Mg3ZnGa2P2N8 (space group P1) by HSE => ΔE_f -0.78 eV per atom
TiFe2Cd (space group P4/mmm) by SevenNet-0 (machine-learned potential) (remark: doubtful: it relaxed to a cell whose proportions differ from the given one's by over 8%) => ΔE_f 0.03 eV per atom
Au3NbTe4 (space group Imm2) by GGA-PBEsol => ΔE_f -0.08 eV per atom
Na2AlH5 (space group P4/mmm) by r²SCAN => ΔE_f -0.21 eV per atom
Ti2Co3Al3 (space group P4mm) by HSE (remark: doubtful: it includes the strain energy of another functional's geometry) => ΔE_f -0.18 eV per atom
Sn3S2Se2Te2 (space group P3m1) by TM (remark: doubtful: it includes the strain energy of another functional's geometry) => ΔE_f -0.35 eV per atom
Ca2GeSe4 (space group Cmmm) by AM05 (remark: doubtful: it includes the strain energy of another functional's geometry) => ΔE_f -1.12 eV per atom
Li2InICl2 (space group I-42m) by HSE => ΔE_f -1.41 eV per atom